DFT results

[PBE0-D3(BJ)//ωB97X-D3(BJ)] gas-phase protolysis Pt(acac)2 + HCOOH → Pt(HCOO)(acac) + Hacac, Hacac: acetylacetone (enol), acac: acetylacetonate (remark: the same calculation in ωB97M-V missed its lab check on activation energies; the saddle lies below the separated products; part of the path wasn't followed, so the barrier may be higher): H(TS) − H(separated reactants) at 298 K on the singlet (S = 0) surface = 44.9 kJ/mol
[GGA-PBEsol] polar orthorhombic (Pca21) ZrO₂ with Er on 6.25% of the cation sites and compensating vacancies on 1.56% of the O sites, zero external stress, single Zr₃₀Er₂O₆₃ SQS cell, concerted ferroelectric switching by O migration across the cation layers via Pbcm (remark: the same calculation in r2SCAN+rVV10 missed its lab check; real films switch at far lower fields): homogeneous-switching coercive field from the path's steepest slope, forward = 15.8 MV/cm, backward-switching intrinsic Ec, from the steepest gradient of the energy–polarization path = 14.7 MV/cm
[optB88-vdW//rev-vdW-DF2] N₂H₄ adsorbed on (0001)-oriented ruthenium after prior adsorption of 1.9 C₅H₅ groups per nm², in-plane cell area 1.59 nm² (remark: the same calculation in rev-vdW-DF2 missed its lab check on clean surfaces; the clean surface's cell may differ in width): change in adsorption energy relative to the clean surface (positive = weaker binding) = 0.45 eV
[GGA-PBEsol] α-Ti (P63/mmc), Pt on Ti's site (remark: this method missed its lab check): minimum principal component of the elastic dipole tensor (positive = expansive) = -3.2 eV, second-largest principal component of the elastic dipole tensor (positive if the defect expands the lattice) = -3.2 eV, largest principal value of the elastic dipole tensor (positive for lattice expansion) = -2.8 eV
[r2SCAN meta-GGA] O at an interstitial site in amorphous Ga-Zn oxide (Ga:Zn = 1:5 at. ratio), charge 0, as a peroxide ion, with O bonded to Zn at 1.97 Å, Zn at 2.26 Å, Zn at 2.31 Å, Zn at 2.35 Å, and O bonded to Zn at 2.01 Å, Zn at 2.16 Å (remark: a learned potential made the glass): O–O bond length = 1.523 Å, harmonic frequency of the defect's highest localized mode with the host clamped = 807 cm^-1, mean Bader charge on those oxygen atoms = -0.71 e
[r²SCAN+rVV10] a-SiO₂ with an OH site density of 4.1 sites/nm², reaction [CHO2]* + Ru(EtCp)2 → EtCp* + [CHO2]Ru(EtCp) (Ru(EtCp)2 = bis(ethylcyclopentadienyl)ruthenium) at a full inhibitor layer of HCOOH (bound by HCOOH + OH* → CHO2* + H2O; 4.1 per nm²), less one molecule per cell,, A = 1.45 nm² per cell (remark: not checked against measurements; from a constrained structure, not a true saddle; one patch of a glass that a learned potential made; the constraint may raise the top; the slab has a lower form): ETS relative to the separated reactants = 2.73 eV, activation energy Ea referenced to the adsorbed state = 3.61 eV
[r²SCAN + Landauer transport] Cu at the Σ7 (321)[-111] symmetric tilt grain boundary in bcc Mo, substituting for Mo, 1.08 solute atoms per nm² (remark: this method missed its lab check on pure metals' clean boundaries; may not be converged): change in specific resistance relative to the clean grain boundary = 0.086 fΩ m², area-normalized resistance = 0.853 fΩ m², mean electron reflection probability = 50.4 %, conductance per area from the Landauer formula = 0.5913 ×10¹⁵ S/m²
[r²SCAN+rVV10] single Mg adatom on suspended graphene with a 555-777 divacancy (3 pentagons, 3 heptagons) (remark: this method missed its lab check): adsorption energy at the most stable site, relative to the isolated atom (positive = bound) = 1.09 eV, transition-state energy relative to the isolated atom, for passage through the sheet = 4.62 eV, ΔE at the most stable site vs. bulk Mg = 0.72 eV, energy change on moving one Mg atom from the bulk to the transition state for crossing the sheet = 6.43 eV, energy of the most strongly bound site measured from the adatom state on the pristine sheet = -0.95 eV, energy of the penetration transition state referenced to the adatom on the pristine sheet = 4.76 eV